DFT results

Re1 Sb4 V1 (#8) by TM → formation energy from the elements -0.02 eV per atom
Hf2 In2 N1 (#166), using the Ti$_{2}$In$_{2}$N cell parameters by PBEsol (remark: without LO-TO splitting) → highest optical phonon frequency at Γ 629 1/cm
Al5 As1 P3 Sb1 (#160), using the Ga$_{5}$P$_{3}$AsSb cell parameters by r2SCAN (remark: without LO-TO splitting) → highest optical phonon frequency at Γ 465 1/cm
Mo1 Zn3 (#123) by HSE06 → formation energy from the elements 0.11 eV per atom